Simulation summary

The band of the symmetric N-H stretch of NH2 bonded to Si (one mode per cell) at the reacting site after the step N-H* + HfI4 → N-HfI3* + HI on β-Si3N4(0001) with 6.0 NH2/nm² and 6.0 NH/nm² (1.5 nm² cell) was studied in r²SCAN+rVV10 (remark: the product may have lower forms), where its average interatomic distance in the bonds that stretch equals 1.012 Å and its Cartesian IFC between the bonded atoms in the bond direction equals 41.6 eV/Å².
Within DFT (PBEsol), the band of the symmetric C-H stretch of CH3 bonded to Si (3 modes per cell) at the reacting site before the step O-SiMe3* + InMe3 → O-InMe2* + SiMe4 (earlier: SiMe3(NMe2) binds at O-H and loses NMe2 as HNMe2) on SiO2(101) (α-cristobalite, 4.9 single silanols/nm²) (1.6 nm² cell) is found to have an average interatomic distance in the bonds that stretch of 1.104 Å.